Relaxed structures from a DFT study of HF adsorbed on Si-terminated PtSi(011) (axes b < a < c) precovered with 5.1 F per nm²

They can include metastable forms and reference structures, such as a clean host or a free molecule. Learned potentials proposed many of the starting structures, and made any amorphous part.

A slab (F9HPt48Si48), relaxed in rev-vdW-DF2 with the first 48 atoms held:
106
Lattice="13.2958 0 0 -5.9615 11.8844 0 0 0 22.5" pbc="T T F"
Si 6.135 1.099 6
Si 12.101 1.52 6
Si 1.321 4.07 6
Si 7.286 4.491 6
Si -3.494 7.041 6
Si 2.472 7.462 6
Si 4.988 10.012 6
Si -2.342 10.433 6
Pt 3.877 0.831 6.859
Pt 8.06 2.352 6.859
Pt -0.938 3.802 6.859
Pt 3.245 5.323 6.859
Pt 7.544 6.773 6.859
Pt -1.569 8.294 6.859
Pt 2.729 9.744 6.859
Pt 6.912 11.265 6.859
Pt 10.164 0.376 7.21
Pt 1.167 1.826 7.21
Pt 5.35 3.347 7.21
Pt 9.648 4.797 7.21
Pt 0.535 6.318 7.21
Pt 4.834 7.768 7.21
Pt -4.279 9.289 7.21
Pt 0.019 10.739 7.21
Si 7.906 0.108 8.069
Si 10.422 2.658 8.069
Si 3.091 3.079 8.069
Si 5.607 5.629 8.069
Si -1.723 6.051 8.069
Si 0.793 8.601 8.069
Si 6.758 9.022 8.069
Si -4.021 11.572 8.069
Si 4.608 0.151 9.099
Si 7.124 2.701 9.099
Si -0.206 3.122 9.099
Si 2.31 5.672 9.099
Si 8.275 6.093 9.099
Si -2.505 8.643 9.099
Si 3.461 9.065 9.099
Si 5.977 11.615 9.099
Pt 0.567 0.984 9.958
Pt 4.866 2.433 9.958
Pt 9.049 3.955 9.958
Pt 0.051 5.405 9.958
Pt 4.234 6.926 9.958
Pt 8.533 8.376 9.958
Pt -0.58 9.897 9.958
Pt 3.719 11.347 9.958
Pt 6.939 0.468 10.266
Pt 11.177 1.955 10.272
Pt 2.125 3.437 10.272
Pt 6.362 4.927 10.27
Pt -2.691 6.41 10.27
Pt 1.547 7.896 10.272
Pt 5.791 9.381 10.269
Pt -3.268 10.867 10.266
Si 2.854 1.292 11.085
Si 8.934 1.645 11.078
Si -1.963 4.267 11.079
Si 4.12 4.615 11.078
Si 6.518 7.238 11.078
Si -0.695 7.586 11.077
Si 1.706 10.208 11.076
Si 7.785 10.559 11.077
Si -0.458 1.208 12.29
Si 5.521 1.625 12.293
Si 8.026 4.179 12.29
Si 0.705 4.593 12.29
Si 3.212 7.149 12.287
Si 9.187 7.565 12.29
Si -1.61 10.124 12.286
Si 4.372 10.534 12.289
Pt 10.493 0.957 13.075
Pt 1.532 2.385 13.075
Pt 5.68 3.933 13.071
Pt 10.016 5.357 13.073
Pt 0.867 6.899 13.08
Pt 5.202 8.326 13.071
Pt -3.954 9.876 13.064
Pt 0.391 11.3 13.056
Pt 3.565 0.427 13.178
Pt 7.826 1.893 13.167
Pt -1.249 3.391 13.171
Pt 3.009 4.866 13.165
Pt 7.234 6.362 13.169
Pt -1.804 7.834 13.167
Pt 2.423 9.331 13.171
Pt 6.674 10.806 13.166
Si 1.291 0.146 14.11
Si 3.782 2.726 14.111
Si 9.78 3.117 14.107
Si -1.032 5.686 14.108
Si 4.966 6.089 14.105
Si 7.45 8.659 14.104
Si 0.15 9.063 14.078
Si 2.635 11.63 14.105
F 1.014 0.286 15.679
F 4.016 2.577 15.686
F 9.522 3.252 15.683
F -0.803 5.524 15.687
F 4.708 6.223 15.681
F 7.69 8.492 15.679
F -0.142 9.247 15.669
F 2.852 11.461 15.686
H -1.296 10.619 16.224
F -1.9 11.338 16.161

A slab (F9HPt48Si48), relaxed in rev-vdW-DF2 with the first 48 atoms held:
106
Lattice="13.2958 0 0 -5.9615 11.8844 0 0 0 22.5" pbc="T T F"
Si 6.135 1.099 6
Si 12.101 1.52 6
Si 1.321 4.07 6
Si 7.286 4.491 6
Si -3.494 7.041 6
Si 2.472 7.462 6
Si 4.988 10.012 6
Si -2.342 10.433 6
Pt 3.877 0.831 6.859
Pt 8.06 2.352 6.859
Pt -0.938 3.802 6.859
Pt 3.245 5.323 6.859
Pt 7.544 6.773 6.859
Pt -1.569 8.294 6.859
Pt 2.729 9.744 6.859
Pt 6.912 11.265 6.859
Pt 10.164 0.376 7.21
Pt 1.167 1.826 7.21
Pt 5.35 3.347 7.21
Pt 9.648 4.797 7.21
Pt 0.535 6.318 7.21
Pt 4.834 7.768 7.21
Pt -4.279 9.289 7.21
Pt 0.019 10.739 7.21
Si 7.906 0.108 8.069
Si 10.422 2.658 8.069
Si 3.091 3.079 8.069
Si 5.607 5.629 8.069
Si -1.723 6.051 8.069
Si 0.793 8.601 8.069
Si 6.758 9.022 8.069
Si -4.021 11.572 8.069
Si 4.608 0.151 9.099
Si 7.124 2.701 9.099
Si -0.206 3.122 9.099
Si 2.31 5.672 9.099
Si 8.275 6.093 9.099
Si -2.505 8.643 9.099
Si 3.461 9.065 9.099
Si 5.977 11.615 9.099
Pt 0.567 0.984 9.958
Pt 4.866 2.433 9.958
Pt 9.049 3.955 9.958
Pt 0.051 5.405 9.958
Pt 4.234 6.926 9.958
Pt 8.533 8.376 9.958
Pt -0.58 9.897 9.958
Pt 3.719 11.347 9.958
Pt 6.936 0.466 10.264
Pt 11.175 1.955 10.273
Pt 2.125 3.438 10.269
Pt 6.362 4.927 10.268
Pt -2.69 6.41 10.272
Pt 1.548 7.897 10.27
Pt 5.792 9.381 10.271
Pt -3.266 10.868 10.271
Si 2.854 1.295 11.081
Si 8.929 1.645 11.078
Si -1.96 4.266 11.077
Si 4.121 4.614 11.079
Si 6.519 7.238 11.079
Si -0.694 7.587 11.078
Si 1.705 10.208 11.077
Si 7.788 10.557 11.079
Si -0.452 1.204 12.288
Si 5.523 1.62 12.294
Si 8.025 4.182 12.29
Si 0.709 4.593 12.287
Si 3.215 7.147 12.29
Si 9.188 7.564 12.29
Si -1.602 10.121 12.291
Si 4.378 10.531 12.288
Pt 10.502 0.953 13.076
Pt 1.538 2.384 13.068
Pt 5.678 3.931 13.067
Pt 10.021 5.357 13.074
Pt 0.868 6.899 13.071
Pt 5.205 8.325 13.074
Pt -3.947 9.871 13.074
Pt 0.396 11.296 13.063
Pt 3.571 0.418 13.172
Pt 7.836 1.892 13.169
Pt -1.239 3.388 13.168
Pt 3.011 4.864 13.167
Pt 7.236 6.361 13.17
Pt -1.801 7.835 13.168
Pt 2.424 9.328 13.167
Pt 6.682 10.804 13.17
Si 1.304 0.146 14.107
Si 3.784 2.716 14.11
Si 9.796 3.119 14.082
Si -1.024 5.687 14.106
Si 4.969 6.086 14.108
Si 7.454 8.656 14.108
Si 0.156 9.058 14.103
Si 2.644 11.617 14.103
F 1.042 0.282 15.682
F 3.978 2.56 15.69
F 9.52 3.25 15.681
F -0.798 5.518 15.684
F 4.711 6.219 15.684
F 7.69 8.486 15.684
F -0.1 9.195 15.679
F 2.881 11.462 15.681
F 6.994 2.278 16.163
H 7.84 2.64 16.358

A slab (F9HPt48Si48), relaxed in rev-vdW-DF2 with the first 48 atoms held:
106
Lattice="13.2958 0 0 -5.9615 11.8844 0 0 0 22.5" pbc="T T F"
Si 6.135 1.099 6
Si 12.101 1.52 6
Si 1.321 4.07 6
Si 7.286 4.491 6
Si -3.494 7.041 6
Si 2.472 7.462 6
Si 4.988 10.012 6
Si -2.342 10.433 6
Pt 3.877 0.831 6.859
Pt 8.06 2.352 6.859
Pt -0.938 3.802 6.859
Pt 3.245 5.323 6.859
Pt 7.544 6.773 6.859
Pt -1.569 8.294 6.859
Pt 2.729 9.744 6.859
Pt 6.912 11.265 6.859
Pt 10.164 0.376 7.21
Pt 1.167 1.826 7.21
Pt 5.35 3.347 7.21
Pt 9.648 4.797 7.21
Pt 0.535 6.318 7.21
Pt 4.834 7.768 7.21
Pt -4.279 9.289 7.21
Pt 0.019 10.739 7.21
Si 7.906 0.108 8.069
Si 10.422 2.658 8.069
Si 3.091 3.079 8.069
Si 5.607 5.629 8.069
Si -1.723 6.051 8.069
Si 0.793 8.601 8.069
Si 6.758 9.022 8.069
Si -4.021 11.572 8.069
Si 4.608 0.151 9.099
Si 7.124 2.701 9.099
Si -0.206 3.122 9.099
Si 2.31 5.672 9.099
Si 8.275 6.093 9.099
Si -2.505 8.643 9.099
Si 3.461 9.065 9.099
Si 5.977 11.615 9.099
Pt 0.567 0.984 9.958
Pt 4.866 2.433 9.958
Pt 9.049 3.955 9.958
Pt 0.051 5.405 9.958
Pt 4.234 6.926 9.958
Pt 8.533 8.376 9.958
Pt -0.58 9.897 9.958
Pt 3.719 11.347 9.958
Pt 6.936 0.466 10.264
Pt 11.175 1.955 10.273
Pt 2.125 3.438 10.269
Pt 6.362 4.927 10.268
Pt -2.69 6.41 10.272
Pt 1.548 7.897 10.27
Pt 5.792 9.381 10.271
Pt -3.266 10.868 10.271
Si 2.853 1.295 11.081
Si 8.93 1.644 11.078
Si -1.961 4.266 11.077
Si 4.121 4.614 11.079
Si 6.519 7.238 11.079
Si -0.695 7.587 11.078
Si 1.705 10.208 11.077
Si 7.788 10.557 11.079
Si -0.452 1.204 12.288
Si 5.523 1.62 12.294
Si 8.025 4.181 12.29
Si 0.709 4.592 12.287
Si 3.215 7.146 12.289
Si 9.188 7.563 12.29
Si -1.602 10.12 12.291
Si 4.378 10.531 12.288
Pt 10.501 0.953 13.075
Pt 1.538 2.383 13.068
Pt 5.678 3.93 13.068
Pt 10.02 5.356 13.075
Pt 0.867 6.899 13.071
Pt 5.204 8.324 13.074
Pt -3.947 9.87 13.073
Pt 0.395 11.295 13.062
Pt 3.57 0.417 13.172
Pt 7.835 1.891 13.168
Pt -1.24 3.388 13.168
Pt 3.011 4.863 13.167
Pt 7.235 6.36 13.17
Pt -1.802 7.834 13.168
Pt 2.424 9.326 13.167
Pt 6.682 10.804 13.169
Si 1.303 0.146 14.107
Si 3.784 2.715 14.111
Si 9.794 3.118 14.083
Si -1.025 5.687 14.106
Si 4.968 6.085 14.108
Si 7.453 8.656 14.107
Si 0.155 9.058 14.103
Si 2.643 11.617 14.102
F 1.041 0.282 15.682
F 3.98 2.559 15.69
F 9.515 3.245 15.681
F -0.798 5.516 15.685
F 4.71 6.218 15.684
F 7.689 8.486 15.684
F -0.1 9.194 15.679
F 2.883 11.459 15.679
F 6.998 2.219 16.17
H 7.835 2.595 16.374

A slab (F9HPt48Si48), relaxed in rev-vdW-DF2 with the first 48 atoms held:
106
Lattice="13.2958 0 0 -5.9615 11.8844 0 0 0 22.5" pbc="T T F"
Si 6.135 1.099 6
Si 12.101 1.52 6
Si 1.321 4.07 6
Si 7.286 4.491 6
Si -3.494 7.041 6
Si 2.472 7.462 6
Si 4.988 10.012 6
Si -2.342 10.433 6
Pt 3.877 0.831 6.859
Pt 8.06 2.352 6.859
Pt -0.938 3.802 6.859
Pt 3.245 5.323 6.859
Pt 7.544 6.773 6.859
Pt -1.569 8.294 6.859
Pt 2.729 9.744 6.859
Pt 6.912 11.265 6.859
Pt 10.164 0.376 7.21
Pt 1.167 1.826 7.21
Pt 5.35 3.347 7.21
Pt 9.648 4.797 7.21
Pt 0.535 6.318 7.21
Pt 4.834 7.768 7.21
Pt -4.279 9.289 7.21
Pt 0.019 10.739 7.21
Si 7.906 0.108 8.069
Si 10.422 2.658 8.069
Si 3.091 3.079 8.069
Si 5.607 5.629 8.069
Si -1.723 6.051 8.069
Si 0.793 8.601 8.069
Si 6.758 9.022 8.069
Si -4.021 11.572 8.069
Si 4.608 0.151 9.099
Si 7.124 2.701 9.099
Si -0.206 3.122 9.099
Si 2.31 5.672 9.099
Si 8.275 6.093 9.099
Si -2.505 8.643 9.099
Si 3.461 9.065 9.099
Si 5.977 11.615 9.099
Pt 0.567 0.984 9.958
Pt 4.866 2.433 9.958
Pt 9.049 3.955 9.958
Pt 0.051 5.405 9.958
Pt 4.234 6.926 9.958
Pt 8.533 8.376 9.958
Pt -0.58 9.897 9.958
Pt 3.719 11.347 9.958
Pt 6.937 0.466 10.262
Pt 11.175 1.954 10.273
Pt 2.125 3.438 10.268
Pt 6.363 4.926 10.27
Pt -2.691 6.41 10.271
Pt 1.548 7.897 10.271
Pt 5.792 9.38 10.271
Pt -3.266 10.869 10.271
Si 2.853 1.295 11.081
Si 8.93 1.646 11.075
Si -1.963 4.267 11.077
Si 4.121 4.614 11.078
Si 6.519 7.237 11.079
Si -0.695 7.587 11.078
Si 1.706 10.207 11.076
Si 7.788 10.557 11.079
Si -0.453 1.204 12.288
Si 5.52 1.621 12.294
Si 8.026 4.182 12.293
Si 0.707 4.592 12.288
Si 3.215 7.146 12.29
Si 9.189 7.563 12.291
Si -1.605 10.119 12.29
Si 4.381 10.529 12.285
Pt 10.498 0.952 13.074
Pt 1.536 2.384 13.067
Pt 5.679 3.929 13.071
Pt 10.02 5.355 13.073
Pt 0.868 6.899 13.073
Pt 5.204 8.324 13.075
Pt -3.948 9.87 13.075
Pt 0.393 11.294 13.053
Pt 3.569 0.418 13.173
Pt 7.832 1.893 13.163
Pt -1.244 3.386 13.165
Pt 3.01 4.863 13.165
Pt 7.235 6.361 13.171
Pt -1.801 7.833 13.169
Pt 2.425 9.328 13.172
Pt 6.682 10.804 13.17
Si 1.303 0.147 14.107
Si 3.782 2.716 14.112
Si 9.79 3.116 14.101
Si -1.027 5.684 14.105
Si 4.968 6.083 14.108
Si 7.453 8.656 14.108
Si 0.155 9.058 14.101
Si 2.643 11.618 14.082
F 1.04 0.283 15.683
F 3.975 2.568 15.692
F 9.548 3.234 15.681
F -0.792 5.513 15.682
F 4.704 6.221 15.683
F 7.687 8.489 15.686
F -0.097 9.208 15.678
F 2.822 11.509 15.688
F 6.845 1.675 16.269
H 7.49 1.096 16.625
